Simulation summary

[DFT (PBE)] LaSi2TaO8 (space group I-4m2), (100) surface, 6.9 Å film: surface energy = 0.42 J/m2
[PET-OMAD-S (machine-learned potential)] CaF2-type platinum dialuminide (111), 10.2 Å film: surface energy = 1.20 J/m2
[PW91] indium sesquioxide (In2O3) (space group C2/m), (100) facet, 5.8 Å film (remark: doubtful: it includes the strain energy of another functional's geometry): surface energy = 0.71 J/m2
[DFT (PBEsol)] BiS2 (space group C2/m), (001) surface, 22.0 Å film: surface energy = 0.21 J/m2
[PET-OMat-S (machine-learned potential)] indium(III) antimonide-I (110), 13.8 Å film: surface energy = 0.35 J/m2
[PET-OMat-S (machine-learned potential)] CoNiSi2 (space group Pmn21), (100) surface, 7.8 Å film: surface energy = 1.91 J/m2
[DFT (PBE)] FeTi2S2Se2 (001) (space group C2/m), 10.5 Å film (remark: doubtful: it includes the strain energy of another functional's geometry): surface energy = 1.14 J/m2
[DFT (PBEsol)] beta-gallia (100), 11.9 Å film: surface energy = 0.60 J/m2
[SCAN] zinc-blende HgSe (space group F-43m), (110) surface, 8.7 Å film (remark: doubtful: it includes the strain energy of another functional's geometry): surface energy = 0.16 J/m2
[DFT (r2SCAN)] magnesium germanium diphosphide (MgGeP2) (space group Pna21), (010) facet, 8.2 Å film: surface energy = 0.69 J/m2
[DFT (PBE)] diiridium phosphide (Ir2P) (space group Fm-3m), (111) facet, 6.5 Å film: surface energy = 1.83 J/m2
[WC] ZrTiSi4 (space group F222), (110) surface, 4.3 Å film (remark: doubtful: it includes the strain energy of another functional's geometry): surface energy = 2.04 J/m2
[revPBE] C49 titanium disilicide (001), 10.6 Å film (remark: doubtful: it includes the strain energy of another functional's geometry): surface energy = 1.46 J/m2
[SCAN] B2 ScRh (space group Pm-3m), (110) surface, 6.8 Å film (remark: doubtful: it includes the strain energy of another functional's geometry): surface energy = 1.85 J/m2
[DFT (PBEsol)] RuCuAl4 (11-20) (space group R-3m), 6.1 Å film: surface energy = 1.53 J/m2
[DFT (PBE)] cotunnite-type calcium difluoride (010), 3.6 Å film: surface energy = 0.23 J/m2; vs observed: CaF2 (fluorite, Fm-3m): surface energy 0.45 J/m² (controlled cleavage)